Calculated properties

We ran PBEsol on CoCu3Al6 (P3m1) (-1.5% uniaxial strain along [1-100]) and found that its theoretical E_g is 0.00 eV.
When GeIn2S (Pmn21) (under 3 GPa pressure) is calculated with HSE06, the theoretical E_g is 0.00 eV.
When unstrained MoC (phase not stated) is measured, the band gap is 0 eV (a metal, no gap). We ran HISS on γ-MoC (P-6m2) (+1.8% shear strain between [0001] and [11-20]) and found that its theoretical E_g is 0.00 eV.
When AlSbSSe3 (P1) is calculated with HSE06, the theoretical E_g is 2.29 eV.
We ran HSE06 on BaO6PbTa2 (P4/mmm) ((001)-plane biaxial strain: +2%) and found that its theoretical E_g is 0.00 eV.
We ran PBEsol on Co3Ga (Cmcm) (spin-unpolarized) and found that its theoretical E_g is 0.00 eV.
We ran PBEsol+D3(BJ) on GeInS3 (C2/m) (under 1 GPa pressure) and found that its theoretical E_g is 0.62 eV.
We ran HSE06+D3(BJ) on S4Sb3 (R-3m) and found that its theoretical E_g is 0.00 eV.
When CoOSc2 (R-3m) is calculated with HSEsol, the theoretical E_g is 0.00 eV.
When O2TeTm2 (P-3m1) is calculated with HSE06 (remark: doubtful: the run may have ended in a false, metastable or unconverged electronic or spin state), the theoretical E_g is 0.00 eV.
When BaN6 (P21/m) is calculated with HSE06, the theoretical E_g is 5.09 eV.
We ran r2SCAN on Ti2WPt3 (P3m1) (at 6 GPa) and found that its theoretical E_g is 0.00 eV.
When RuSe6Sr3 (R-3c) is calculated with HSE06, the theoretical E_g is 0.00 eV.
When W3Mo4 (I4/mmm) is calculated with vdW-DF-cx, the theoretical E_g is 0.00 eV.
We ran PBEsol+SOC on UFeS3 (Cmcm) and found that its theoretical E_g is 0.00 eV.
We ran vdW-DF-cx on zeta-FeZn13 and found that its theoretical E_g is 0.00 eV.